First-principles data

HSE03 predicts that CuPt-ordered InP0.5As0.5 ((0001) in-plane biaxial strain of -1.5%) has a calculated band gap of 0.52 eV.